Calculated properties

Crystal  Symmetry  Case  Method  Remark  CBM effective mass [m₀]
KBaSb  F-43m  -  DFT (PBEsol)  -  0.23
RhC<sub>6</sub>N<sub>6</sub>H<sub>3</sub>  P-31m  under biaxial strain of -2.4% in the (0001) plane  DFT (PBEsol)  doubtful  1.92
WCl6  R-3  at 3 GPa  r2SCAN+D3(BJ)  doubtful  1.10
SnSiO<sub>4</sub>  P312  under biaxial strain of -3% in the (0001) plane  mBJ  -  0.85
Mg4Hg2S5Se  P3m1  -  DFT (PBEsol)  -  0.10
K2TaNbO6  Cm  -  HSE06 hybrid DFT  -  0.58
K2SiS3  C2/m  -  DFT (PBEsol)  -  0.84
Al<sub>2</sub>Ga<sub>2</sub>NP<sub>3</sub>  Cm  under biaxial strain of +1% in the (100) plane  DFT-LDA  doubtful  0.33